r2SCAN+SOC predicts that Hf4Os2Al3In3 in P-6m2 (1 + 1 superlattice) has a density of states within about 0.4 eV of the Fermi energy of 0.567 states/eV per atom.

rSCAN predicts that Zr2Si in P4/nmm has a density of states within about 0.4 eV of the Fermi energy of 0.682 states/eV per atom.

LDA predicts that MnIr2Co in P4/mmm has a density of states within about 0.4 eV of the Fermi energy of 1.126 states/eV per atom, a DOS spin polarization near E_F of 34.47 %, a largest local spin magnetic moment μ_spin of 2.137 μ_B, a magnetocrystalline anisotropy K per atom (K > 0 for an easy axis) of -0.637 meV atom⁻¹, a magnetocrystalline anisotropy energy per unit volume (positive values favor an easy axis) of -8.209 MJ/m³ and an orbital contribution to the magnetic moment of the most magnetic element of 0.049 μ_B.

HSE06 predicts that C1 Mo1 V1 in P3m1 (1 + 1 superlattice) has a density of states within about 0.4 eV of the Fermi energy of 0.379 states/eV per atom.

SCAN+rVV10 predicts that Ca1 H1 Mn1 Sb1 in P4/nmm (remark: not the ground state) has a density of states within about 0.4 eV of the Fermi energy of 0.457 states/eV per atom, a DOS spin polarization near E_F of -13.31 % and a largest local spin magnetic moment μ_spin of 3.432 μ_B.

r²SCAN gives Ir1 Mg1 Ti1 Zn1 in F-43m a density of states within about 0.4 eV of the Fermi energy of 0.610 states/eV per atom.

WC predicts that Cr1 Fe1 Ir6 in P4/mmm (1 + 1 superlattice) has a density of states within about 0.4 eV of the Fermi energy of 0.952 states/eV per atom, a DOS spin polarization near E_F of 6.94 % and a largest local spin magnetic moment μ_spin of 2.581 μ_B.

r²SCAN gives C1 Co1 Fe1 in P2_12_12 (2 + 2 superlattice) a density of states within about 0.4 eV of the Fermi energy of 0.769 states/eV per atom, a DOS spin polarization near E_F of -48.78 % and a largest local spin magnetic moment μ_spin of 1.998 μ_B.